Calculated properties

- Al₇BN₈ in Cm, W_{B}, ordered phase of the alloy: DFT-HSE06 (remark: a charge may not be stable; the carriers may be the host's own) lower end of the stable charge-state range -3 e